DFT results

Crystal & Case & Method & Remark & Result \\
\hline
methyl-terminated amorphous SiO$_2$ (model SiOCH, 2.8 Si-CH$_3$ nm⁻² and 1.4 OH nm⁻²) with MoF$_6$ chemisorbed via O-H* + MoF$_6$ → O-MoF$_5$* + HF & reaction MoF5* + H2 → MoHF4* + HF, 1.45 nm² periodic slab, gas held at 10 Pa & transition-state theory on HSE06-D3(BJ)//r2SCAN+rVV10 & not checked against measurements; one patch of a glass that a learned potential made; the slab may have a lower form & log10 of the net turnover frequency in s⁻¹ at 150 °C, neglecting competing reactions -16.3; log10 of the net turnover frequency in s⁻¹ at 250 °C, neglecting competing reactions -12.8; log10 of the net turnover frequency in s⁻¹ at 350 °C, neglecting competing reactions -10.4; log10 of the net turnover frequency in s⁻¹ at 450 °C, neglecting competing reactions -8.6 \\
clean Mo(110) surface & reaction HfCp(OMe)3 → C8H13HfO3* + H* (by C-H scission; HfCp(OMe)3 = (cyclopentadienyl)trimethoxohafnium), 1.12 nm² periodic slab, gas held at 10 Pa & transition-state theory on r2SCAN+rVV10 & this method missed its lab check on sticking probabilities & log10 of the net turnover frequency in s⁻¹ at 150 °C, neglecting competing reactions 4.1; log10 of the net turnover frequency in s⁻¹ at 250 °C, neglecting competing reactions 4.1; log10 of the net turnover frequency in s⁻¹ at 350 °C, neglecting competing reactions 4.1; log10 of the net turnover frequency in s⁻¹ at 450 °C, neglecting competing reactions 4.0 \\
amorphous Al2O3 with 7.2 F per nm² & reaction F* + HfCl4 → Cl* + HfFCl3, 1.11 nm² cell, gas at 10 Pa & transition-state theory on r2SCAN+rVV10 & this method missed its lab check on sticking probabilities; a higher saddle may lie on the way; a lower path may exist; includes a rearrangement of the surface; one patch of a glass that a learned potential made; other bonds change too; the saddle may be that of another motion; the slab has a lower form; with estimated vibrations & log10 of the net turnover frequency in s⁻¹ at 150 °C, neglecting competing reactions 0.7; log10 of the net turnover frequency in s⁻¹ at 250 °C, neglecting competing reactions 3.5; log10 of the net turnover frequency in s⁻¹ at 350 °C, neglecting competing reactions 3.5; log10 of the net turnover frequency in s⁻¹ at 450 °C, neglecting competing reactions 3.1 \\
clean Ru(0001) surface & reaction HexSH → C6H13S* + H* (by C-H scission; HexSH = hexanethiol), 1.01 nm² periodic slab, gas held at 10 Pa & transition-state theory on r2SCAN+rVV10 & this method missed its lab check on sticking probabilities; a lower path may exist; assumes that the H is carried off; with estimated vibrations & log10 of the net turnover frequency in s⁻¹ at 150 °C, neglecting competing reactions 4.3; log10 of the net turnover frequency in s⁻¹ at 250 °C, neglecting competing reactions 4.3; log10 of the net turnover frequency in s⁻¹ at 350 °C, neglecting competing reactions 4.3; log10 of the net turnover frequency in s⁻¹ at 450 °C, neglecting competing reactions 4.3 \\
amorphous TiO$_2$ with 4.1 OH per 100 Å² of surface & reaction O-[C6H11]* + Ru(EtCp)2 → O-Ru(EtCp)* + [C6H11]EtCp (Ru(EtCp)2 = bis(ethylcyclopentadienyl)ruthenium) at a full inhibitor layer of 3-hexyne (bound by hexyne + H* → C6H11*; 2.7 per nm²), 1.46 nm² periodic slab, gas held at 10 Pa & transition-state theory on optB88-vdW//r2SCAN+rVV10 & not checked against measurements; a higher saddle may lie on the way; an unconfirmed saddle; one patch of a glass that a learned potential made; the separated products may be too high; with estimated vibrations & log10 of the net turnover frequency in s⁻¹ at 150 °C, neglecting competing reactions -26.6; log10 of the net turnover frequency in s⁻¹ at 250 °C, neglecting competing reactions -21.8; log10 of the net turnover frequency in s⁻¹ at 350 °C, neglecting competing reactions -18.6 \\
bare TiN(100) & reaction [C5H4N]* + Mo(PhEt)2 → [C5H4N]Mo(PhEt)* + PhEt (Mo(PhEt)2 = bis(ethylbenzene)molybdenum) at a full inhibitor layer of pyridine (bound by pyridine → C5H4N* + ½ H2; 4.5 per nm²), less one molecule per cell,, 1.78 nm² cell, gas at 10 Pa & transition-state theory on rev-vdW-DF2//r2SCAN+rVV10 & not checked against measurements; a spectator ligand has slipped on or left its metal; a structure isn't fully relaxed; from a constrained structure, not a true saddle; with estimated vibrations & log10 of the net turnover frequency in s⁻¹ at 150 °C, neglecting competing reactions -25.9; log10 of the net turnover frequency in s⁻¹ at 250 °C, neglecting competing reactions -21.3; log10 of the net turnover frequency in s⁻¹ at 350 °C, neglecting competing reactions -18.1 \\
bare W(110) & reaction MoOCl4 → MoOCl3* + Cl* at a full inhibitor layer of bis(dimethylamino)dimethylsilane (bound by SiMe2(NMe2)2 → SiC4H12N* + C2H6N*; 1.3 per nm²), 1.48 nm² cell, gas at 10 Pa & transition-state theory on rev-vdW-DF2//r2SCAN+rVV10 & not checked against measurements; from a constrained structure, not a true saddle; other bonds change too; with estimated vibrations & log10 of the net turnover frequency in s⁻¹ at 250 °C, neglecting competing reactions 4.2; log10 of the net turnover frequency in s⁻¹ at 400 °C, neglecting competing reactions 4.1; log10 of the net turnover frequency in s⁻¹ at 550 °C, neglecting competing reactions 4.1 \\
a-Si$_3$N$_4$ with 4.3 NH$_2$/nm² and 4.3 NH/nm² & reaction [C2H4S2]H* + MoCl5 → [C2H4S2]MoCl4* + HCl at a full inhibitor layer of 1,2-ethanedithiol (bound by ethanedithiol + NH2* → C2H5S2* + NH3; 3.4 per nm²), less one molecule per cell,, 1.16 nm² periodic slab, gas held at 10 Pa & transition-state theory on r2SCAN+rVV10 & not checked against measurements; its edge-sharing tetrahedra may be unusually reactive; one patch of a glass that a learned potential made; the reference layer relaxed to a lower form; the slab has a lower form; with estimated vibrations & log10 of the net turnover frequency in s⁻¹ at 250 °C, neglecting competing reactions 4.1; log10 of the net turnover frequency in s⁻¹ at 400 °C, neglecting competing reactions 3.5; log10 of the net turnover frequency in s⁻¹ at 550 °C, neglecting competing reactions 2.9 \\
amorphous HfO$_2$ with 6.7 OH per 100 Å² of surface & reaction O-H* + HfI4 → O-HfI3* + HI at a full inhibitor layer of (dimethylamino)trimethylsilane (bound by SiMe3(NMe2) + H* → SiC3H9* + C2H7N; 2.5 per nm²), 1.19 nm² periodic slab, gas held at 10 Pa & transition-state theory on rev-vdW-DF2//r2SCAN+rVV10 & not checked against measurements; one patch of a glass that a learned potential made; with estimated vibrations & log10 of the net turnover frequency in s⁻¹ at 150 °C, neglecting competing reactions -11.6; log10 of the net turnover frequency in s⁻¹ at 250 °C, neglecting competing reactions -9.8; log10 of the net turnover frequency in s⁻¹ at 350 °C, neglecting competing reactions -8.6 \\
wz-CoO(0001) with 5.7 bridging OH nm⁻², as a model of the native oxide on cobalt & reaction O-H* + MoO2Cl2 → O-MoO2Cl* + HCl, 1.40 nm² periodic slab, gas held at 10 Pa & transition-state theory on HSE06-D3(BJ)//r2SCAN+rVV10 & r2SCAN+rVV10 missed its lab check on sticking probabilities; a lower path may exist; a structure isn't fully relaxed; includes a rearrangement of the surface; other bonds change too; the adsorbed product is no minimum & log10 of the net turnover frequency in s⁻¹ at 150 °C, neglecting competing reactions -5.8; log10 of the net turnover frequency in s⁻¹ at 250 °C, neglecting competing reactions -2.4; log10 of the net turnover frequency in s⁻¹ at 350 °C, neglecting competing reactions -0.1; log10 of the net turnover frequency in s⁻¹ at 450 °C, neglecting competing reactions 1.6 \\